BiTeH (P-1)
functional: DFT (LDA)
formation energy per atom: -0.03 eV/atom

Cs4Sn4BrCl11 (Pm)
functional: DFT-HSE06
formation energy per atom: -1.49 eV/atom

Ga3AlN3As (Cm)
functional: DFT-HSE06
remark: doubtful: it includes the strain energy of another functional's geometry
formation energy per atom: -0.45 eV/atom

YCu2Si (P6_3/mmc)
functional: r2SCAN+SOC
formation energy per atom: -0.48 eV/atom

Ag4Al (Immm)
functional: SCAN
remark: doubtful: it includes the strain energy of another functional's geometry
formation energy per atom: -0.06 eV/atom

Pb4CdSTe4 (R3m)
functional: DFT-HSE06
remark: doubtful: it includes the strain energy of another functional's geometry
formation energy per atom: -0.46 eV/atom

NaAgYInI6 (R3)
functional: DFT-HSE06
formation energy per atom: -1.16 eV/atom

As3P (P-3m1)
functional: HSE06+D3(BJ)
formation energy per atom: 0.08 eV/atom

ScZrN (P3m1)
functional: DFT-PBEsol
formation energy per atom: -1.33 eV/atom

TaPd5 (C2/m)
functional: optB86b-vdW
remark: doubtful: it includes the strain energy of another functional's geometry
formation energy per atom: -0.40 eV/atom

Pb4SiGe3 (R3m)
functional: DFT-HSE06
formation energy per atom: 0.35 eV/atom

ScAuTe2 (R-3m)
functional: OFR2
formation energy per atom: -0.74 eV/atom

LaIr (P63/mmc)
functional: MS-PBEl
formation energy per atom: -0.62 eV/atom

Na3In2GaO6 (C2/m)
functional: DFT (LDA)
remark: doubtful: it includes the strain energy of another functional's geometry
formation energy per atom: -1.95 eV/atom

W2Si3C5 (P3m1)
functional: DFT-r2SCAN
formation energy per atom: 0.14 eV/atom

In2Ga2AsSbP2 (Pm)
functional: PET-OMat-S (machine-learned potential)
formation energy per atom: -0.24 eV/atom

TlAl3P4 (P3m1)
functional: DFT-HSE06
formation energy per atom: -0.47 eV/atom

Ag2HgSnS2Te2 (Fmm2)
functional: PET-OMAD-S (machine-learned potential)
formation energy per atom: -0.14 eV/atom

Ca4Pd4ZnHg (C2/m)
functional: SOGGA
formation energy per atom: -0.61 eV/atom

Mg2Zn4Sb3As (Cm)
functional: DFT-r2SCAN
remark: doubtful: it includes the strain energy of another functional's geometry
formation energy per atom: -0.23 eV/atom

KGeO2H (Cmcm)
functional: DFT-PBEsol
formation energy per atom: -0.98 eV/atom

Mg3InN3 (P4/mmm)
functional: DFT-r2SCAN
remark: doubtful
formation energy per atom: -0.41 eV/atom

VW4 (R-3m)
functional: DFT-HSE06
remark: doubtful: it includes the strain energy of another functional's geometry
formation energy per atom: -0.09 eV/atom

Mg3CdSSeTe2 (Cm)
functional: DFT-PBEsol
formation energy per atom: -0.90 eV/atom